With optB88-vdW, we obtain for Ge2HfNbTa2 [Cmcm] a formation enthalpy of -0.4 eV/atom.

Calculations on AgBr3Na2 [Immm] with r²SCAN+D4 (remark: doubtful: it includes the strain energy of another functional's geometry) yield a formation enthalpy of -1.5 eV/atom.

With HSE, we obtain for NiAs-type NbS [P63/mmc] a formation enthalpy of -1.1 eV/atom.

With LDA, we obtain for Al2CaSiSn [P3m1] a formation enthalpy of -0.3 eV/atom.